First-principles data

[rev-vdW-DF2 + harmonic transition-state theory] inward diffusion of B at the stepped Ir(211) surface, 1.4 B atoms/nm², from its most stable site on the surface to that up to 2.15 Å deep (remark: not checked against measurements; the saddle leads to a state with a displaced host atom): log10 k (k in s⁻¹) at 200 °C = -5.6, log10 k (k in s⁻¹) at 300 °C = -2.3, log10 k (k in s⁻¹) at 400 °C = 0.0